Simulation summary

With optB88-vdW//rev-vdW-DF2, we obtain for AlCl3 adsorbed on Al-terminated θ-CuAl2(001) precovered with 1.1 iPr-amd per nm² (1.83 nm² cell, iPr-amd: N,N'-diisopropylacetamidinate) (remark: the same calculation in rev-vdW-DF2 missed its lab check on clean surfaces) an adsorbate binding energy (negative = attractive) of -2.16 eV.
With optB88-vdW//rev-vdW-DF2, we obtain for CH3N(CH3)CH2CH2NCH2 adsorbed on Al-terminated NiAl(100) (remark: the same calculation in rev-vdW-DF2 missed its lab check) an adsorbate binding energy (negative = attractive) of -3.50 eV and a formation energy taking CH4(g), NH3(g) and H2(g) as reference states of 2.61 eV.
Calculations on MoF6 at Si-terminated MoSi2(112) (tetragonal polymorph) precovered by 3.2 N(CH3)2 per nm² (surface cell area 1.24 nm²) with optB88-vdW//rev-vdW-DF2 (remark: the same calculation in rev-vdW-DF2 missed its lab check on clean surfaces) yield an adsorbate binding energy (negative = attractive) of -2.86 eV.
With RPBE-D3//r2SCAN+rVV10, we obtain for SiF4 adsorbed on bare β-Ga2O3(010) (coverage 0.73 per nm², intact) (remark: not checked against measurements; the surface is metastable, as it has a lower form; at best metastable, as a reacted form is lower in r2SCAN+rVV10) an electronic adsorption energy ΔE_ads, exothermic negative of -1.26 eV.
With RPBE//rev-vdW-DF2, we obtain for H2O adsorbed on Ru(0001) precovered with 1.3 dmbd per nm² (1.59 nm² cell, dmbd: 2,3-dimethylbutadiene) (remark: the same calculation in rev-vdW-DF2 missed its lab check on clean surfaces) an adsorbate binding energy (negative = attractive) of -0.15 eV.
With ωB97M-V//r2SCAN+rVV10, we obtain for SiHMe3 adsorbed on fluorinated anatase TiO2(101), with 5.2 terminal F and 5.2 bridging F per nm² (molecular adsorption, coverage 0.86 nm⁻²) (remark: not checked against measurements; at best metastable, as a reacted form is lower in r2SCAN+rVV10) an electronic adsorption energy ΔE_ads, exothermic negative of -0.41 eV.
With HSE06-D3//r2SCAN+rVV10, we obtain for GaMe3 adsorbed on fluorinated MgO(111), with 13.1 bridging F per nm² (molecular adsorption, coverage 1.09 nm⁻²) (remark: not checked against measurements) an electronic adsorption energy ΔE_ads, exothermic negative of -0.60 eV.
With optB88-vdW//rev-vdW-DF2, we obtain for SiH4 adsorbed on Mo(321) already carrying 6.3 Br adatoms per square nanometre (surface cell area 1.11 nm²) (remark: the same calculation in rev-vdW-DF2 missed its lab check on clean surfaces; the layer rearranges into a higher form than its reference, and a lower one may exist; an adsorbed state may be short-lived; it may split as it lands) an adsorbate binding energy (negative = attractive) of -0.57 eV.
With r2SCAN+rVV10, we obtain for SiH3(NEt2) adsorbed on bare monoclinic ZrO2(-111) (molecular adsorption, coverage 0.75 nm⁻²) (remark: not checked against measurements) an electronic adsorption energy ΔE_ads, exothermic negative of -1.77 eV.
Calculations on SiMe3(NMe2) adsorbed on Ge(110), with one H on each top Ge atom (coverage 0.74 per nm², intact) with r2SCAN+rVV10 (remark: not checked against measurements) yield an electronic adsorption energy ΔE_ads, exothermic negative of -0.43 eV.
Calculations on HI adsorbed on the (10-11) facet of Ni2Al3 with Al as the terminating layer with RPBE//rev-vdW-DF2 (remark: the same calculation in rev-vdW-DF2 missed its lab check; some starts fell apart, so it may be short-lived) yield an adsorbate binding energy (negative = attractive) of -0.06 eV.
With rev-vdW-DF2, we obtain for TiF4 adsorbed on Al-terminated Al3Ti(110) precovered with 17.1 H per nm² (1.4 nm² cell) (remark: this method missed its lab check on clean surfaces; the search may have missed a lower arrangement of the layer) an adsorbate binding energy (negative = attractive) of -1.00 eV.
With RPBE//rev-vdW-DF2, we obtain for Al(CH3)2Cl adsorbed on Al-terminated RuAl(100) precovered with 1.9 tmm per nm² (1.07 nm² cell, tmm: trimethylenemethane) (remark: the same calculation in rev-vdW-DF2 missed its lab check on clean surfaces) an adsorbate binding energy (negative = attractive) of -0.51 eV and a ΔΔE_ads vs. clean surface (positive = weaker binding) of 0.37 eV.
With HSE06-D3//r2SCAN+rVV10, we obtain for hexafluorobutadiene adsorbed on GaN(0001), with OH on three in four of the top Ga atoms and H2O on the rest (molecular adsorption, coverage 0.95 nm⁻²) (remark: not checked against measurements; the slab has an unscreened polarization field; the surface is metastable, as it has a lower form; at best metastable, as a reacted form is lower in r2SCAN+rVV10) an electronic adsorption energy ΔE_ads, exothermic negative of -0.35 eV.
With HSE06-D3//r2SCAN+rVV10, we obtain for H2O2 adsorbed on fluorinated rutile SnO2(110) with 4.7 terminal and 4.7 bridging F per nm² (molecular adsorption, coverage 0.78 nm⁻²) (remark: not checked against measurements; the gap nearly closes, so it's sensitive to the cell and method; depends on the slab's thickness) an electronic adsorption energy ΔE_ads, exothermic negative of -0.44 eV.
Calculations on CH3 on Si-terminated IrSi(011) (cell axes b < a < c) pre-covered with 7.6 Si/nm² (surface cell area 1.57 nm²) with rev-vdW-DF2 (remark: this method missed its lab check on clean surfaces) yield an adsorbate binding energy (negative = attractive) of -2.77 eV and a ΔΔE_ads vs. clean surface (positive = weaker binding) of -0.07 eV.